DFT results

When a Ca dopant on a Ga site complexed with a N dopant on an O site in beta-Ga2O3 (charge +3, spin 1/2, on the O site with 3 Ga at a mean 1.91 Å and the Ga site with 6 O at a mean 2.00 Å, about C1 symmetry, nucleus: Ga with 4 O at 1.77 to 2.02 Å, 2.6 Å from the atom with the most spin) is calculated with HSE06 (remark: the isotropic part lacks core polarization), the ⁶⁹Ga A-tensor eigenvalue of least magnitude is 53.6 MHz, the middle principal value of A(⁶⁹Ga) by magnitude is 56.4 MHz and the largest-magnitude principal value of the ⁶⁹Ga hyperfine tensor is 72.0 MHz.

When a Mn dopant on a Ga site complexed with a Sn dopant on a Ga site in GaN (charge +1, spin 2, about C1 symmetry, nucleus: Ga with 4 N at 1.92 to 1.96 Å, 3.26 Å from the atom with the most spin) is calculated with HSE06 (remark: the isotropic part lacks core polarization), the ⁶⁹Ga A-tensor eigenvalue of least magnitude is 15.9 MHz, the middle principal value of A(⁶⁹Ga) by magnitude is 16.6 MHz and the largest-magnitude principal value of the ⁶⁹Ga hyperfine tensor is 19.6 MHz.